Calculated properties

According to r2SCAN+rVV10, AsSeSn3Te (#11) has a density of states at the Fermi level of 0.36 per eV per atom. According to r2SCAN, N3V4 (#139) has a density of states at the Fermi level of 0.55 per eV per atom.